With r²SCAN+rVV10, we obtain for the Au_6 cluster on α-cristobalite SiO₂(101) (2.4 OSiMe3/nm², 2.4 OH/nm²) (energetically best mounded or standing shape) (remark: may include a change of the surface itself; an atom lies within the surface) a min. d(Au–Au), intracluster of 2.58 Å, a shortest distance to a surface H atom of 2.18 Å, a net atomic charge summed over the cluster, Bader method of -0.03 e, a ms of the cluster (Hirshfeld, net) of 0.0 Bohr magnetons and a cluster/support interaction energy with the isolated cluster kept at its adsorbed geometry (positive for attraction) of 1.88 eV.